DFT-PBEsol run on trigonal Y3Sb2Se(11-20) in No. 164, 8.5 Å thick film finished: vacuum work function = 3.66 eV
DFT-r2SCAN run on Au2Cu3 in I4/mmm, (101) surface, 9.0 Å film finished: vacuum work function = 4.63 eV